First-principles data

[r2SCAN+rVV10//rev-vdW-DF2] CH3CH* fragmentation step giving CH3* + CH* on an Ru(0001) slab (remark: the same calculation in rev-vdW-DF2 missed its lab check): barrier height from the adsorbed reactant to the transition state = 0.93 eV
[optB88-vdW//rev-vdW-DF2] CCHCHCC(C)O* fragmentation step giving CCHCHC* + CCO* on an Ir(111) slab (remark: the same calculation in rev-vdW-DF2 missed its lab check): barrier height from the adsorbed reactant to the transition state = 0.78 eV
[optB88-vdW//rev-vdW-DF2] the reaction Rh(EtCp)(cod)* → Rh(cyclo[CH2CH2CHCHCH2CHCHCH])(EtCp)* + H* on Rh(111), cod: 1,5-cyclooctadiene (remark: the same calculation in rev-vdW-DF2 missed its lab check): barrier height from the adsorbed reactant to the transition state = 0.65 eV, E_TS relative to the gas-phase reactant = -0.97 eV
[rev-vdW-DF2] the reaction Mo((CH3)3CN)2(N(CH3)2)* → Mo((CH3)3CN)2* + N(CH3)2* on Mo(321) (remark: this method missed its lab check): barrier height from the adsorbed reactant to the transition state = 0.59 eV